DFT results

According to r2SCAN+rVV10//rev-vdW-DF2, orthorhombic Ru₂Si₃ has a ΔfH at T = 298 K within the harmonic approximation of -0.629 eV atom⁻¹.

At the optB88-vdW//rev-vdW-DF2 level, CoI₂ (C2/m, monoclinic) (remark: not checked against measurements; open d shells are described poorly without a U) shows an enthalpy of formation at 298 K from solid Co and I2 gas at 1 bar (harmonic approximation) of -0.338 eV atom⁻¹.

At the RPBE//rev-vdW-DF2 level, I₈Pt₃ (P4₁2₁2, tetragonal) (remark: not checked against measurements) shows an enthalpy of formation at 298 K from solid Pt and I2 gas at 1 bar (harmonic approximation) of -0.123 eV atom⁻¹.

At the rev-vdW-DF2 level, Ta₆Zn₇ (R3̄m, rhombohedral) (remark: not checked against measurements) shows a ΔfH at T = 298 K within the harmonic approximation of -0.087 eV atom⁻¹.

According to r2SCAN+rVV10//rev-vdW-DF2, Nb3I8 (R-3m) (remark: not checked against measurements; open d shells are described poorly without a U) has an enthalpy of formation at 298 K from solid Nb and I2 gas at 1 bar (harmonic approximation) of -0.935 eV atom⁻¹.

According to optB88-vdW//rev-vdW-DF2, ZrCl (R-3m) (remark: not checked against measurements; its phonons are doubtful) has an enthalpy of formation at 298 K from solid Zr and Cl₂ gas at 1 bar (harmonic approximation) of -1.482 eV atom⁻¹.

At the r2SCAN+rVV10//rev-vdW-DF2 level, NbP (I4₁md, tetragonal) (remark: not checked against measurements) shows a formation enthalpy at 298 K including harmonic vibrational contributions, with solid Nb and black phosphorus as reference states of -1.124 eV atom⁻¹.

According to optB88-vdW//rev-vdW-DF2, B₄Ta₃ (Immm, orthorhombic) (remark: not checked against measurements) has a ΔfH at T = 298 K within the harmonic approximation of -0.729 eV atom⁻¹.